Task: estimate the PBE result for a (10-10)-oriented film of tantalum hemicarbide (Ta2C) (thickness ~11 Å, W replacing the outermost Ta atoms).
Answer: work function 4.0 eV

Task: estimate the LDA result for the (100) face of monoclinic NiCu6 in C2/m (t_film = 8.3 Å).
Answer: work function 5.0 eV